First-principles data

SrSn2O3 (Pcca), (010) surface, ending in 2 Sn over 3 O by r2SCAN+rVV10 -> surface energy 0.08 J/m2
BaGa4 (I4/mmm), (101) surface, ending in Ga over Ga and Ga by DFT-r2SCAN -> work function 4.42 eV